{"compound": "Rh1 Sb2", "space_group": "Pa-3", "method": "DFT-r2SCAN", "net moment [μB/atom]": 0.0}
{"compound": "Ba1 Cl2 F1 Hg1", "space_group": "I4/mmm", "method": "r²SCAN+rVV10", "net moment [μB/atom]": 0.0}
{"compound": "Hf1 Ra1 S3", "space_group": "I4/mcm", "method": "r²SCAN+rVV10", "net moment [μB/atom]": 0.0}
{"compound": "F2 K1 Na1 O5 Ta2", "space_group": "Ima2", "method": "DFT-r2SCAN", "net moment [μB/atom]": 0.0}
{"compound": "As1 Br1 Sn1", "space_group": "P-3m1", "method": "optB88-vdW", "net moment [μB/atom]": 0.0}
{"compound": "B1 In1 Sn1 Ti1", "space_group": "P-3m1", "method": "DFT-r2SCAN", "net moment [μB/atom]": 0.0}
{"compound": "Li1 N2 Ta1", "space_group": "I41/amd", "method": "optB86b-vdW", "net moment [μB/atom]": 0.0}
{"compound": "Pt1 Si1 Th1", "space_group": "P63mc", "method": "DFT-PBEsol", "net moment [μB/atom]": 0.0}
{"compound": "Ag2 Li2 Sn1", "space_group": "R-3m", "method": "DFT-r2SCAN", "net moment [μB/atom]": 0.0}
{"compound": "SrInCl3", "space_group": "Cmc21", "method": "r²SCAN+rVV10", "net moment [μB/atom]": 0.0}
{"compound": "Ba3 O9 Si2 Sn1", "space_group": "C2/c", "method": "r²SCAN+rVV10", "net moment [μB/atom]": 0.0}
{"compound": "BiBrF2", "space_group": "Aem2", "method": "r²SCAN+rVV10", "net moment [μB/atom]": 0.0}
{"compound": "Sc2AlSi2", "space_group": "P4/mbm", "method": "DFT-r2SCAN", "net moment [μB/atom]": 0.0}
{"compound": "tetragonal CsReO4", "space_group": "I41/a", "method": "DFT-r2SCAN", "net moment [μB/atom]": 0.0}
{"compound": "Mg2 P2 Zn1", "space_group": "P3m1", "method": "DFT-r2SCAN", "net moment [μB/atom]": 0.0}
{"compound": "Cd2 Hg1", "space_group": "Fmm2", "method": "r²SCAN+rVV10", "net moment [μB/atom]": 0.0}